Computed values

Calculations on Cs2Rb2OBr2 (space group I4/mmm) with DFT (PBEsol) yield a bulk modulus of 13 GPa. Calculations on KAlTe2 (space group #122) with DFT (r2SCAN) (remark: without LO-TO splitting) yield a highest zone-center phonon of 332 cm-1.